Calculated properties

Dy2AuAl6Si4 (dysprosium gold aluminum silicide) (R-3m) / r2SCAN / real dielectric function ε<sub>1</sub>(633 nm) 7.5 / dielectric loss factor ε″ at 633 nm wavelength 22
NaOsO4 (I41/a) / r2SCAN / volume 14 Å³/atom